Computed values

monoclinic V$_7$Mo$_2$ [C2/m], (100)-oriented surface, 13.5 Å slab by hybrid DFT (HSE06) → electron work function 3.74 eV